Calculated properties

With GGA-PBEsol, we obtain for tetragonal KHF2 (remark: doubtful) a hole mass (harmonic mean over directions) of 4.610 m_e.
With optB88-vdW, we obtain for Li2TlBiBr6 (R-3) a hole mass (harmonic mean over directions) of 0.742 m_e.
Calculations on monoclinic MgZnHg2S4 (Cm, #8) with GGA-PBEsol yield a hole mass (harmonic mean over directions) of 0.222 m_e.
With BLYP, we obtain for NaLi2VO4 (I-42m) (remark: doubtful) a hole mass (harmonic mean over directions) of 3.322 m_e.
Calculations on monoclinic Sn2Zn2Se3Te (Cm, #8) with r²SCAN yield a hole mass (harmonic mean over directions) of 0.682 m_e.
Calculations on Ag2ScGaSSe3 (P1) with GGA-PBEsol yield a hole mass (harmonic mean over directions) of 0.833 m_e, a shear modulus (Hill average) of 11.39 GPa, a Young's modulus (Hill average) of 32.01 GPa, a highest zone-centre vibration of the computed cell of 350.1 cm⁻¹, an energy of mixing from Ag2Ga2SSe3 and Ag2Sc2SSe3 in the C2 structure of 6.845 meV/atom and a Poisson's ratio (Hill average) of 0.405.
Calculations on Sc5Al2N7 (R-3m) with r²SCAN yield a hole mass (harmonic mean over directions) of 0.435 m_e.
With r²SCAN, we obtain for tetragonal LiAg3Sr4As4 (I-42m, #121) a hole mass (harmonic mean over directions) of 0.159 m_e and an energy of mixing from LiSrAs and AgSrAs in the P4/nmm structure of -6.523 meV/atom.
Calculations on HgZn3Se3Te (P3m1) with r²SCAN yield a hole mass (harmonic mean over directions) of 0.218 m_e.
Calculations on orthorhombic Cu2ZnSiS2Se2 (Fmm2, #42) with LDA yield a hole mass (harmonic mean over directions) of 0.326 m_e.
With r²SCAN, we obtain for Ca4SiGeO8 (F222) a hole mass (harmonic mean over directions) of 1.786 m_e and a highest zone-centre vibration of the computed cell of 907.8 cm⁻¹.
Calculations on monoclinic NaLiAu2F8 (C2/m, #12) with GGA-PBEsol (remark: doubtful) yield a hole mass (harmonic mean over directions) of 3.434 m_e.
Calculations on monoclinic In5GaAs2P4 (C2, #5) with GGA-PBEsol yield a hole mass (harmonic mean over directions) of 0.078 m_e.
Calculations on Ba6MgZnO8 (R32) with r²SCAN (remark: doubtful) yield a hole mass (harmonic mean over directions) of 1.145 m_e.
With r²SCAN, we obtain for monoclinic Zn4CdS2Te3 (Cm, #8) a hole mass (harmonic mean over directions) of 0.370 m_e, a highest zone-centre vibration of the computed cell of 302.6 cm⁻¹ and an energy of mixing from Cd5S2Te3 and Zn5S2Te3 in the Imm2 structure of -3.237 meV/atom.
With AM05, we obtain for orthorhombic AlInGa4PAs5 (Pmm2, #25) a hole mass (harmonic mean over directions) of 0.116 m_e and an energy of mixing from In2Ga4PAs5 and Al2Ga4PAs5 in the Pmm2 structure of 5.217 meV/atom.
Calculations on monoclinic HgAl2Se2Te2 (C2, #5) with r²SCAN yield a hole mass (harmonic mean over directions) of 0.366 m_e.
With r2SCAN+rVV10, we obtain for trigonal ZrRuBr6 (P31m, #157) (remark: doubtful) a hole mass (harmonic mean over directions) of 7.212 m_e.
With EV93, we obtain for monoclinic SrCaZn2Te2O10 (C2, #5) a hole mass (harmonic mean over directions) of 2.005 m_e.
With r²SCAN, we obtain for triclinic Ga4Te5Se (P1, #1) a hole mass (harmonic mean over directions) of 0.314 m_e, a highest zone-centre vibration of the computed cell of 260.3 cm⁻¹ and an energy of mixing from Ga2Se3 and Ga2Te3 in the Cc structure of 3.482 meV/atom.
Calculations on monoclinic Be3ZnSeTe3 (Pm, #6) with GGA-PBEsol yield a hole mass (harmonic mean over directions) of 0.271 m_e.
Calculations on monoclinic CdHgZn2TeSe3 (Cm, #8) with TASK yield a hole mass (harmonic mean over directions) of 0.276 m_e.
With LDA, we obtain for trigonal Mg2Cd4SeTe5 (P3m1, #156) a hole mass (harmonic mean over directions) of 0.212 m_e.
Calculations on orthorhombic KZn2InSe4 (I222, #23) with r²SCAN (remark: doubtful) yield a hole mass (harmonic mean over directions) of 0.873 m_e.
With WC, we obtain for NaCl-type AgCl a hole mass (harmonic mean over directions) of 0.640 m_e.
With AM05, we obtain for triclinic CsC4N3 (P-1, #2) a hole mass (harmonic mean over directions) of 3.823 m_e.
With r2SCAN+D4, we obtain for Na3AuTe2 (R-3c) a hole mass (harmonic mean over directions) of 0.807 m_e.
With r²SCAN, we obtain for SrMgS4 (I222) a hole mass (harmonic mean over directions) of 0.823 m_e.
With MVS, we obtain for monoclinic YAgS2 (C2/m, #12) a hole mass (harmonic mean over directions) of 0.515 m_e.
Calculations on rhombohedral Ag3SF (R3, #146) with r²SCAN yield a hole mass (harmonic mean over directions) of 1.049 m_e.
With BEEF-vdW, we obtain for monoclinic ZrPt2S2Se4 (Cm, #8) a hole mass (harmonic mean over directions) of 0.860 m_e.
With GGA-PBEsol, we obtain for rhombohedral Ag3WO3F3 (R3, #146) a hole mass (harmonic mean over directions) of 1.748 m_e, an elastic constant C11 of 64.07 GPa, an elastic constant C12 of 63.41 GPa, an elastic constant C13 of 3.59 GPa and an elastic constant C33 of 29.28 GPa.